First-principles data

| crystal | space group | case | functional | remark | result |
|---|---|---|---|---|---|
| TiB2 | P6/mmm | N trapped at a vacancy of Ti, N next to 2 B, including the vacancy's formation, N taken from N2 gas, removed Ti referred to the pure element | PBEsol on rescaled r2SCAN geometries | not checked against measurements | solution energy without ZPE correction 7.88 eV; E$_{sol}$ incl. r2SCAN ZPE 7.90 eV |
| a Si dangling bond (backed by two Si and one O) with added CH3 near the interface of SiO2 on Si0.75Ge0.25(001) strained to Si | - | 0.8 Å into the Si0.75Ge0.25 from interface 2 | DFT-HSE06 | one site in one model; the site was built around H, so may be tight; a lower structure may be missing; its depth differs with its charge; not checked against measurements | CH$_{3}$-radical binding energy (bound if >0), q = 0 before and after binding 1.75 eV; energy released on binding a free CH$_{3}$ radical, E$_{F}$ at the VBM of Si$_{0.75}$Ge$_{0.25}$ 1.44 eV; binding energy relative to an isolated CH$_{3}$ radical (positive if bound), E$_{F}$ at the middle of the Si$_{0.75}$Ge$_{0.25}$ gap 1.75 eV; ΔE$_{b}$ (positive if bound) relative to a free CH$_{3}$ radical for E$_{F}$ = E$_{CBM}$(Si$_{0.75}$Ge$_{0.25}$) 1.75 eV |
| α-AlF3(01-12) at its sixfold site | - | reaction Al(tfac)2* + F* + Htfac(g) → Al(tfac)3* + HF(g) (tfac = trifluoroacetylacetonate) at a top Al atom (originally bonded to 6 F), 1.92 nm² cell | RPBE//r2SCAN+rVV10 | not checked against measurements; a state may be metastable | energy of reaction for ligand uptake 1.63 eV |
| reaction SiH2Cl2* → SiH2Cl* + Cl* on Si-terminated MnP-type RhSi(011) (axes b < a < c) precovered with 8.8 Cl per nm² | - | 1.58 nm² surface supercell | optB88-vdW//rev-vdW-DF2 | the same calculation in rev-vdW-DF2 missed its lab check on clean surfaces' barriers | reaction barrier measured from the adsorbed reactant 1.80 eV; TS energy vs. gas-phase reactant 1.36 eV |
| AlEt3 adsorbed on W(110), with half a layer of O in threefold hollows (2×1) | - | molecular adsorbate, areal density 0.88 nm⁻² | rev-vdW-DF2 | not checked against measurements; counts from the monomer, though the vapour can be largely dimers; at best metastable, as a reacted form is lower in r2SCAN+rVV10 | E$_{ads}$ (negative for stable adsorption) -1.31 eV |
| Si-centred dangling bond with O₂Si back-bonds near the interface of SiO$_{2}$ grown on Si(111) | - | 1.4 Å into the amorphous SiO2 from interface 1, total charge 0, reaction: Si-H → H in one of that atom's back bonds | r2SCAN + harmonic transition-state theory | one path at one site in one model; only H's modes are counted; no tunnelling; the same calculation in HSE06 missed its lab check | deuterium kinetic isotope effect (k$_{H}$/k$_{D}$) on the forward rate constant at 125 °C 1.7; deuterium kinetic isotope effect (k$_{H}$/k$_{D}$) on the forward rate constant at 400 °C 1.5; hydrogen/deuterium rate ratio of the back reaction at 125 °C 1.4; hydrogen/deuterium rate ratio of the back reaction at 400 °C 1.4 |
| zinc-blende GeSi | F-43m | Na on Ge's site | DD-RSH-CAM | not converged with the cell's size | (0/−) thermodynamic transition level above the valence band edge 0.46 eV; (0/−) thermodynamic transition level below the conduction band edge 0.54 eV |
| fluorinated monoclinic HfO2(-111), with 18.3 F per nm² | - | reaction Hf(tfac)* + 3 F* → Hf vacancy + HfF3(tfac)(g) (tfac = trifluoroacetylacetonate) at a top Hf atom (originally bonded to 6 F; already out on the surface, 6.3 Å from its lattice site), in a rebuilt form of the surface, 1.31 nm² cell | r2SCAN+rVV10 | not checked against measurements; the surface has many rebuilt forms, and lower ones may exist; the surface is metastable, as it has a lower form | ΔE$_{des}$ of the etch product 3.54 eV |